{"compound": "ordered W0.25Mo0.75SeS", "space_group": "P3m1", "method": "r2SCAN+rVV10 and r2SCAN", "Frohlich coupling strength for holes": 0.023, "hole-polaron binding energy Eb [meV]": 0.86, "hole polaron effective mass [m_0]": 0.91}
{"compound": "κ-AlF3", "method": "r²SCAN", "Frohlich coupling strength for holes": 10.5}